{"formula": "amorphous In-Ga oxide (In:Ga = 3:1)", "case": "In atom (bonded to 5 O; 3.50 Å from the defect) at an O vacancy holding one H (charge +1; as H on metal; the missing O was bonded to 1 In and 2 Ga; nearest metals Ga at 2.1 Å, In at 2.3 Å, Ga at 2.7 Å, Ga at 3.3 Å and In at 3.5 Å)", "xc": "LAK on r2SCAN geometries", "remark": "such values missed their lab check, which had only other elements; a learned potential made the glass", "quadrupole coupling C_Q of ¹¹⁵In [MHz]": -193}
{"formula": "amorphous In-Ga-Zn oxide (In:Ga:Zn = 3:1:2)", "case": "In atom (bonded to 5 O; to 6 O without the defect; 2.56 Å from the defect) at an O vacancy (charge +2; the missing O was bonded to 3 In and 1 Zn; nearest metals In at 2.4 Å, In at 2.5 Å, In at 2.6 Å, Zn at 2.8 Å and In at 3.5 Å)", "xc": "LAK on r2SCAN geometries", "remark": "such values missed their lab check, which had only other elements; a learned potential made the glass", "quadrupole coupling C_Q of ¹¹⁵In [MHz]": -245}
{"formula": "a-InGaZnO4 at a low density of 5.53 g/cm³", "case": "In atom (bonded to 6 O; 3.96 Å from the defect) at an O vacancy holding one H (charge -1; as H on metal; the missing O was bonded to 1 In and 2 Zn; nearest metals Zn at 1.2 Å, In at 1.9 Å, Zn at 2.1 Å, Ga at 3.1 Å and Zn at 3.7 Å)", "xc": "HSE06 on r2SCAN geometries", "remark": "such values missed their lab check, which had only other elements; a learned potential made the glass; metals trap two of the electrons, and in HSE06 such forms are almost never as stable as charge +1; includes a lasting rearrangement of the glass", "quadrupole coupling C_Q of ¹¹⁵In [MHz]": 118}
{"formula": "amorphous InGaZnO_x (In/Ga/Zn molar ratio 10/1/1)", "case": "In atom (bonded to 5 O; 3.85 Å from the defect) at interstitial H (charge +1; as a hydroxyl; nearest metals In at 2.6 Å, In at 2.7 Å, In at 2.8 Å, Ga at 3.0 Å and In at 3.2 Å)", "xc": "HSE06 on r2SCAN geometries", "remark": "such values missed their lab check, which had only other elements; a learned potential made the glass; the sign means little, as η is near 1", "quadrupole coupling C_Q of ¹¹⁵In [MHz]": 334}
{"formula": "amorphous In-Ga-Zn oxide (In:Ga:Zn = 3:1:1)", "case": "In atom (bonded to 6 O at 2.14 to 2.50 Å), defect-free, quenched sample 1", "xc": "r²SCAN", "remark": "such values missed their lab check, which had only other elements; a learned potential made the glass; the sign means little, as η is near 1", "quadrupole coupling C_Q of ¹¹⁵In [MHz]": 200, "field-gradient asymmetry η": 0.95}
{"formula": "amorphous indium-gallium oxide (1:1 In:Ga)", "case": "In atom (bonded to 5 O at 2.06 to 2.29 Å), quenched sample no. 4, free of defects", "xc": "r²SCAN", "remark": "such values missed their lab check, which had only other elements; a learned potential made the glass", "quadrupole coupling C_Q of ¹¹⁵In [MHz]": -245, "field-gradient asymmetry η": 0.55}
{"formula": "non-crystalline In2O3", "case": "In atom (bonded to 6 O at 2.06 to 2.40 Å), quenched sample no. 2, free of defects", "xc": "HSE06 on r2SCAN geometries", "remark": "such values missed their lab check, which had only other elements; a learned potential made the glass", "quadrupole coupling C_Q of ¹¹⁵In [MHz]": -103}
{"formula": "amorphous InGaZnO_x (In/Ga/Zn molar ratio 3/2/1)", "case": "In atom (bonded to 5 O; to 6 O without the defect; 2.49 Å from the defect) at interstitial H (charge -1; as H on metal; nearest metals Ga at 1.6 Å, In at 2.5 Å, In at 2.7 Å, Ga at 3.2 Å and Ga at 3.3 Å)", "xc": "HSE06 on r2SCAN geometries", "remark": "such values missed their lab check, which had only other elements; a learned potential made the glass; usually not the lowest form at this charge; includes a lasting rearrangement of the glass", "quadrupole coupling C_Q of ¹¹⁵In [MHz]": 182}
{"formula": "amorphous InGaZnO_x (In/Ga/Zn molar ratio 4/2/3)", "case": "In atom (bonded to 4 O; 2.86 Å from the defect) at an O vacancy holding one H (charge -1; as H on metal; the missing O was bonded to 1 In, 1 Ga and 1 Zn; nearest metals Zn at 1.8 Å, In at 1.8 Å, In at 2.8 Å, In at 2.9 Å and Ga at 3.1 Å)", "xc": "HSE06 on r2SCAN geometries", "remark": "such values missed their lab check, which had only other elements; a learned potential made the glass; metals trap two of the electrons, and in HSE06 such forms are almost never as stable as charge +1", "quadrupole coupling C_Q of ¹¹⁵In [MHz]": 321}
{"formula": "amorphous indium-zinc oxide (1:2 In:Zn)", "case": "In atom (bonded to 6 O; 2.64 Å from the defect) at interstitial H (charge +1; as a hydroxyl; nearest metals Zn at 2.5 Å, Zn at 2.6 Å, In at 2.6 Å, In at 2.6 Å and Zn at 2.8 Å)", "xc": "LAK on r2SCAN geometries", "remark": "such values missed their lab check, which had only other elements; a learned potential made the glass", "quadrupole coupling C_Q of ¹¹⁵In [MHz]": -84}
{"formula": "amorphous InGaZnO_x (In/Ga/Zn molar ratio 2/1/1)", "case": "In atom (bonded to 5 O at 2.07 to 2.16 Å), quenched sample no. 6, free of defects", "xc": "r2SCAN with semicore states", "remark": "such values missed their lab check, which had only other elements; a learned potential made the glass", "quadrupole coupling C_Q of ¹¹⁵In [MHz]": 217}
{"formula": "amorphous InGaZnO_x (In/Ga/Zn molar ratio 2/2/1)", "case": "In atom (bonded to 6 O at 2.04 to 2.62 Å), quenched sample no. 6, free of defects", "xc": "r²SCAN", "remark": "such values missed their lab check, which had only other elements; a learned potential made the glass", "quadrupole coupling C_Q of ¹¹⁵In [MHz]": 250, "field-gradient asymmetry η": 0.57}